| compound | symmetry | system | functional | remark | result |
|---|---|---|---|---|---|
| amorphous In-Ga-Zn oxide (In:Ga:Zn = 5:1:3) | - | In atom (bonded to 5 O; 2.95 Å from the defect) at an O vacancy (charge +2; the missing O was bonded to 1 Ga and 2 Zn; nearest metals Zn at 2.4 Å, Zn at 2.5 Å, Ga at 2.7 Å, In at 2.9 Å and Ga at 3.4 Å) | r2SCAN | such values missed their lab check, which had only other elements; a learned potential made the glass | ¹¹⁵In NMR quadrupolar coupling parameter C_Q 257 MHz; electric-field-gradient (EFG) asymmetry η 0.47 |
| c-Si | - | diffusion of silicon-site arsenic via silicon vacancies, path: the lowest for long-range travel, charge 0 | HSE06 | - | diffusion barrier 1.16 eV |
| β-Si3N4 | P63/m | C on N's site next to O on N's site, in its lowest form at each charge | r2SCAN | the pair may not be bound; not checked against measurements | relaxation volume of the defect with charge +1, electron chemical potential at the VBM 2.6 Å^3; defect relaxation volume in charge state +1 at E_F = E_CBM 4.9 Å^3 |
| Si22C22O33H66 model of organosilicate glass (SiCOH) with a methyl-to-silicon ratio of 1 | - | reaction Si-O + H2O → Si-OH + H-O of one molecule with one Si-O bond, attack on Si bonded to 3 O and 1 C, cleaving one typical 1.63 Å bond to O that bridges 2 Si at 130° | rev-vdW-DF2 on r2SCAN+rVV10 geometries | not checked against measurements; the glass is a bond-switching model | energy of the molecular precursor state relative to the gas-phase molecule plus the empty glass -0.38 eV |
| third intermediate in the aqueous cleavage of the Si-Si bond of SiF-Si under the dimer of a nine-atom cage cut from Si(100) and capped with H (a cluster model of silicon) by F⁻ | - | 3 further explicit waters, etchant at 1 mol/L, associative path; at this point: with the bond broken and a new group on the center | B3LYP-D4/C-PCM | - | length of the Si–Si bond to the leaving group 4.807 Å; d(Si–O) of the new bond 2.045 Å; angle of the new bond relative to the bond to the leaving group 34 ° |
| fluorine-functionalized amorphous SiO2 at a coverage of 4.1 F/nm² | - | reaction F* + MoCl5 → Cl* + MoFCl4, 1.45 nm² supercell | rev-vdW-DF2//r2SCAN+rVV10 | not checked against measurements; one patch of a glass that a learned potential made; the slab has a lower form | energy of the adsorbed products relative to the separated reactants 0.24 eV; overall reaction energy, separated reactants to separated products 0.42 eV; byproduct desorption energy, E_des 0.18 eV |
| clean Ru(0001) surface | - | surface Ru atom (bonded to 9 Ru, and to F of the adsorbate; level with the adsorbate-free surface's top heavy atom) beside intact adsorbed SiMe3F, surface coverage 0.99 nm⁻² | RPBE ΔSCF on r2SCAN+rVV10 geometries | its lab check passed, but had no case like this; at best metastable, as a reacted form is lower | E_B(Ru 3d5/2) (E_F = 0, calibrated to one experimental line) 279.73 eV; E_B(Ru 3d5/2) − E_B(substrate Ru 3d5/2) -0.27 eV |
| non-crystalline Al2O3 with 7.2 surface OH groups per square nanometer | - | reaction O-H* + MoO2Cl2 → O-MoO2Cl* + HCl at a full inhibitor layer of CF3COOH (bound by CF3COOH + OH* → C2O2F3* + H2O; 3.6 per nm²), less one molecule per cell,, surface cell area 1.11 nm², p = 10 Pa | transition-state theory on ωB97M-V//r2SCAN+rVV10 | not checked against measurements; one patch of a glass that a learned potential made; the slab has a lower form; with estimated vibrations | Arrhenius activation energy E_a with the adsorbed state as initial state, T = 400 °C 0.76 eV; lg(k/s⁻¹) for the reaction starting from the adsorbed state, 400 °C 7.5; log10 of the reverse rate constant in s⁻¹ at 400 °C 9.3; 400 °C desorption rate constant of the gaseous product, as log10(k/s⁻¹) 13.1; log10 of the probability of reaction per gas-surface collision at 400 °C -2.6 |
| Ag_W defect in a free-standing 2H-WSe2 monolayer | - | - | r2SCAN+rVV10 + spin-orbit coupling | such values missed their lab check | transition level ε(-/2-) measured from the VBM 1.82 eV; transition level ε(-/2-) measured down from the CBM -0.40 eV; charge-state transition energy E(-1/-2) on the absolute vacuum scale -3.27 eV |
| the gas-phase dissociation TaCl4(SMe)⁻ → TaCl4 + SMe⁻ | - | - | ωB97M-V//ωB97X-D3(BJ) | not checked against measurements | ΔE_diss(0 K) 3.42 eV |
| one Au atom on suspended single-layer 1T-PtSe2 with a closest-spaced pair of V_Se, one per face | - | transition state for permeation through the layer | r2SCAN+rVV10 | the spin state depends on the k-mesh | Hirshfeld spin moment of Au 0.02 μB; total magnetic moment 1 μB |
| breakdown of CHOH already adsorbed on Al/Rh-terminated RhAl(110) into CH* and OH* | - | - | harmonic transition-state theory on r2SCAN+rVV10//rev-vdW-DF2 | the same calculation in rev-vdW-DF2 missed its lab check on barriers | decadic logarithm of the forward rate coefficient in s⁻¹ at 200 °C 9.6; decadic logarithm of the forward rate coefficient in s⁻¹ at 300 °C 10.1; decadic logarithm of the forward rate coefficient in s⁻¹ at 400 °C 10.5; log10 of the reverse rate constant in s⁻¹ at 300 °C, per site at unit coverages 3.8 |
| CCC adspecies on the Si termination of NbSi2(10-12) | - | - | r2SCAN+rVV10//rev-vdW-DF2 | the same calculation in rev-vdW-DF2 missed its lab check; the surface itself rearranges | ΔE_f [CH4(g)/H2(g) reference] 4.74 eV |
| fluorinated monoclinic HfO2(-111), with 18.3 F per nm² | - | etch step *HfF4 + *O + HF(g) + HF(g) → *HfF4-F + *O-H + HF(g) (HF splitting its H-F bond over HfF4 and O, with a second HF as the proton's relay), at a site where one Hf atom starts bonded to O at 1.96, O at 1.98, O at 2.22, F at 2.01, F at 2.05, F at 2.14, F at 2.34 Å, 1.31 nm² cell | r2SCAN+rVV10 | the surface is metastable, as it has a lower form | Hf-F separation at the saddle point (bond formed in the reaction) 2.05 Å; F-H separation at the saddle point (bond formed in the reaction) 1.02 Å; O-H separation at the saddle point (bond formed in the reaction) 1.15 Å; r‡(F-H), shorter of two cleaved bonds 1.24 Å; F-H distance at the transition state, a bond that the reaction breaks, longer of two 1.32 Å; lower bound on ν‡, the imaginary frequency at the saddle point 362 cm⁻¹ |
| amorphous In-Ga-Zn oxide (In:Ga:Zn = 1:1:4) | - | O atom (neighbours Ga at 1.86 Å (which has 4 O), Zn at 2.06 Å (5 O), Zn at 2.07 Å (4 O), Zn at 2.08 Å (4 O); 2.87 Å from the defect) at an O vacancy (charge +1; the missing O was bonded to 3 Zn; nearest metals Zn at 1.9 Å, Zn at 1.9 Å, Zn at 2.5 Å, Zn at 3.0 Å and Zn at 3.0 Å) | HSE06 on r2SCAN geometries | a learned potential made the glass; it may ionize in a larger cell; this form is never the stable one in HSE06 | spin-up minus spin-down s-electron count in the atomic PAW sphere 0.005 electrons; p spin population ρ_p inside the atom's PAW sphere 0.030 electrons |
| BSG oxide with a 4:15 B-to-Si atomic ratio (simulation cell Si30B8O72) | - | one Ar atom, closest guest–host pair Ar···O at 2.67 Å, in one cell's bottleneck, bounded by a ring of 8 Si, 3 B and 11 O and centred 1.92 Å from the nearest atom of the glass without the guest | r2SCAN+rVV10 | not checked against measurements; the glass is a bond-switching model | permeation activation energy E_P (maximum along the most favorable pathway through the glass, measured from the free gas) 0.88 eV; activation energy for diffusion, from the most stable site to the top of the easiest path through the glass 1.13 eV; ZPE correction to the activation energy of permeation 0.02 eV |
| beryllium- and silicon-codoped wurtzite AlN, with 8.33% and 8.33% of cation sites occupied, respectively | - | zero pressure, one Al40Be4Si4N48 SQS, single-domain state | PBEsol | the same calculation in r2SCAN+rVV10 missed its lab check | d33 piezoelectric coefficient 5.8 pm/V; d31 piezoelectric coefficient -2.4 pm/V; d15 piezoelectric coefficient -2.6 pm/V; effective d33,f of a film clamped by its substrate, along c 4.36 pm/V |
| substitutional Cl on the O site in amorphous In-Ga-O (In:Ga = 1:5) | - | O site originally coordinated by three Ga atoms at 1.87, 1.91 and 1.92 Å | HSE06 (relaxed in HSE06) | a learned potential made the glass; not checked against measurements; one site in one model | transition level ε(+/-) measured down from the CBM -0.89 eV |
| gaseous As(iPr)Cl2⁻ | - | doublet, anion of: dichloro(isopropyl)arsine | ωB97X-D3(BJ) | - | stockholder (Hirshfeld) charge on As 0.10 e; Hirshfeld charge q(iPr) -0.23 e; least positive Hirshfeld partial charge among the chlorine atoms -0.46 e; Hirshfeld charge of the most positive chlorine atom -0.41 e; Hirshfeld spin population ρ_spin(As) 0.79; Hirshfeld spin population on the isopropyl ligand 0.08 |
| amorphous In-Ga-Zn oxide (In:Ga:Zn = 2:1:2) | - | Zn atom (bonded to 4 O; 2.49 Å from the defect) at interstitial H (charge +1; as a hydroxyl; nearest metals Zn at 2.5 Å, Zn at 2.5 Å, Zn at 2.5 Å, In at 2.6 Å and In at 2.7 Å) | r2SCAN | not checked against measurements; a learned potential made the glass; the structure isn't a minimum in HSE06; without the cell's charged background, about 0.2 eV higher per unit of positive charge; with the core hole its sign may differ | initial-state Zn 1s core-level binding energy shift relative to the Zn average in the defect-free film 0.51 eV; initial-state contribution to the Zn 1s binding energy shift, referenced to the same atom with no defect present 0.00 eV |
| isolated Se⁰–La⁰ atom pair | - | lowest state found, referenced to the free atoms | scalar-relativistic r2SCAN | not checked against measurements; r2SCAN's free La atom has a configuration that isn't the lowest in CCSD(T) | interaction potential at an internuclear distance of 1.8 Å 5.173 eV; interaction potential at an internuclear distance of 2 Å -1.407 eV; interaction potential at an internuclear distance of 2.2 Å -4.321 eV |
| hydroxylated h-La2O3(0001) (rearranged, surface OH) after OH → Br substitution at 5.0 nm⁻² | - | reaction OH(surface) + HBr(g) → Br(surface) + H2O(g), 1.20 nm² surface cell | rev-vdW-DF2//r2SCAN+rVV10 | not checked against measurements; a rebuilt layer, which a real surface needn't reach | average ΔE of reaction over the coverage range from zero to the present coverage -0.82 eV; avg. reaction energy, initial coverage 2.5 nm⁻², final coverage as stated -0.52 eV |
| Sn(OH)3⁺ + OH dissociation channel of isolated Sn(OH)4⁺ | - | - | ωB97M-V//ωB97X-D3(BJ) | not checked against measurements | ΔE_diss(0 K) 1.16 eV |
| CoSi2 | Fm-3m | isolated 0.71 nm thick (100) slab, 5 atomic layers, Si-terminated on both sides, ordered O adlayer of 7.1 atoms/nm² on the top surface | r2SCAN | this method missed its lab check on elements' work functions | mean work function φ (upper and lower surfaces) 5.09 eV |